When shandite-type Pd$_3$Pb$_2$Se$_2$ is calculated with DFT-PBEsol, the constant-volume pressure rise per kelvin at 300 K from DFT-PBEsol is 3.36 MPa/K.
When NaSr2IO6 (P21/c) (temperature: 300) is calculated with DFT-r2SCAN, the lattice contribution to the thermal conductivity at 300 K, maximized over direction (Boltzmann equation, r2SCAN functional) is 2.15 W/(m·K), the worst-direction phonon thermal conductivity k$_{ph}$ at 300 K (Boltzmann transport, r2SCAN) is 1.61 W/(m·K), the κ$_L$ anisotropy (max/min) at 300 K from the r²SCAN phonon BTE is 1.33, the mean κ$_{lat}$ at 300 K with no phonon–isotope scattering (r2SCAN phonon BTE) is 1.90 W/(m·K), the mean relative spectral width of the phonon modes at 300 K from Boltzmann transport theory at the r²SCAN level is 3.0 % and the fraction of the phonon thermal conductivity carried by interband tunneling at 300 K (r2SCAN BTE) is 13 %.